DFT results

compound; space group; theory; result
orthorhombic Li4Al3; Immm; GGA-PBEsol; formation energy per atom -0.10 eV/atom
Zr3AgZn2; P4/mmm; OFR2; density of states within about 0.2 eV of the Fermi energy 0.757 states/eV per atom